Compound & System & Functional & Remark & +2/+1 trap level above the valence band edge of amorphous InGaZnO4 [eV] & +2/0 trap level above the valence band edge of amorphous InGaZnO4 [eV] \\
\hline
O-vacancy defect near the interface of an amorphous SiO2 film on amorphous InGaZnO4 (model #2) & 5.5 Å into the amorphous InGaZnO4 from interface 2, at a site bonded to 3 Ga + 1 In & TASK & one site in one model; one charge is only metastable; the glass itself may hold the carrier; not converged with the cell's size; a lower structure may be missing; the same calculation in HSE06 missed its lab check & 3.11 & 2.66 \\